DFT results

Li substituting for Pt in Rb2PtTe2 in C2/m (1 in 7) was studied in HSE06 hybrid DFT (remark: doubtful), where its total spin moment ms of the cell equals 1 Bohr magnetons.